Calculated properties

1. hexagonal vanadium monocarbide (VC) (space group P63/mmc): r2SCAN ΔEf -0.5 eV atom⁻¹ [lab value: VC (NaCl type, Fm-3m): formation enthalpy = -0.527 eV/atom (298 K)]
2. Na4SrAs2 (space group R-3m): r2SCAN+rVV10 ΔEf -0.7 eV atom⁻¹
3. FePdIr2O6 (space group Cmmm): r2SCAN+U ΔEf -1.0 eV atom⁻¹
4. tetragonal Cs4Fe5O10 (space group I-4): r2SCAN+U ΔEf -1.6 eV atom⁻¹
5. tetragonal disodium sulfide (Na2S) (space group P4/nmm): r2SCAN ΔEf -1.2 eV atom⁻¹ [lab value: Na2S (cubic, Fm-3m): formation enthalpy = -366.1 kJ/mol (298 K)]
6. monoclinic Au2SbS2 (space group C2/m): r2SCAN+rVV10 ΔEf -0.1 eV atom⁻¹
7. orthorhombic Ta2VCo2Si3 (space group Cmcm): PBE ΔEf -0.6 eV atom⁻¹
8. Ac2Ti3O9 (space group P4/mmm): r2SCAN ΔEf -3.6 eV atom⁻¹
9. NaRuP (space group P4/nmm), no spin: r2SCAN ΔEf -0.7 eV atom⁻¹
10. LiLaBi2 (space group P4/nmm): r2SCAN ΔEf -0.9 eV atom⁻¹
11. tetragonal thallium hexachlorohafnate (Tl2HfCl6) (space group I4/m): PBE ΔEf -1.6 eV atom⁻¹
12. La2Au2Pb (space group P4/mbm): PBE ΔEf -0.8 eV atom⁻¹